First-principles data

Task: estimate the Boltzmann equation in r2SCAN+U, with V's mass set to 24.3 result for vanadium(II) oxide (VO) (#59) (temperature: 300, mass of: V, mass: 24.3).
Answer: mean phonon Γ/ω at 300 K (r2SCAN+U BTE, atomic mass of one species altered) 0.34 %, off-diagonal fraction of the phonon thermal conductivity at 300 K in an r2SCAN+U BTE calculation with the mass of one atomic species changed 0.16 %, ratio of four-phonon to total scattering for heat-transporting modes at T = 300 K in an r2SCAN+U BTE calculation with the mass of one atomic species altered 10.5 % and mean free path Λ50 at which the normalised cumulative κ_lat reaches 0.5 (r²SCAN+U BTE, one element's mass modified, T = 300 K) 49.4 nm